Simulation summary

Q: What does optB86b-vdW on r2SCAN geometries give for dissolved Y in Ru2Al3 (I4/mmm) (rich limits set by the pure elements or spontaneous vacancies, ignoring other compounds) (remark: the same calculation in r2SCAN missed its lab check; this route is in doubt)?
A: The equilibrium activation energy of diffusion by Ru vacancies, from its most stable site (Ru-rich) is 7.06 eV, the equilibrium activation energy of diffusion by Al vacancies, from its most stable site (Ru-rich) is 3.14 eV, the equilibrium activation energy of diffusion by Ru vacancies, from its most stable site (Al-rich) is 3.04 eV and the equilibrium activation energy of diffusion by Al vacancies, from its most stable site (Al-rich) is 4.69 eV.

Task: estimate the RPBE on r2SCAN geometries result for Ni impurity in cubic TiRu (Pm-3m) (element-rich limits at μ_i = μ_i(pure element) or where a vacancy formation energy reaches zero, other compounds neglected) (remark: the same calculation in r2SCAN missed its lab check; this route is in doubt).
Answer: equilibrium activation energy of diffusion by Ru vacancies, from its most stable site (Ru-rich) 6.59 eV, equilibrium activation energy of diffusion by Ti vacancies, from its most stable site (Ru-rich) 4.51 eV, equilibrium activation energy of diffusion by Ru vacancies, from its most stable site (Ti-rich) 4.68 eV and equilibrium activation energy of diffusion by Ti vacancies, from its most stable site (Ti-rich) 8.52 eV